When cubic osmium silicide OsSi in Pm-3m, #221 is calculated with RPBE on rescaled r2SCAN geometries (remark: not checked against measurements), the bulk ballistic conductance per area at 300 K (along [100]) is 0.456 ×10¹⁵ S/m². When W2N in I41/amd is calculated with RPBE on rescaled r2SCAN geometries (remark: not checked against measurements), the bulk ballistic conductance per area at 300 K (along [100]) is 0.883 ×10¹⁵ S/m². When hexagonal Ti in P63/mmc, #194 is calculated with r²SCAN (remark: not checked against measurements), the bulk ballistic conductance per area at 300 K (along [1-210]) is 0.612 ×10¹⁵ S/m².